Simulation summary

| Crystal | Theory | Remark | Energy of the doublet relative to the sextet [kJ/mol] |
|---|---|---|---|
| gaseous MnCp2 | ωB97M-V//PBE0-D3(BJ) | a ground state's spin is unsure | 0.1 |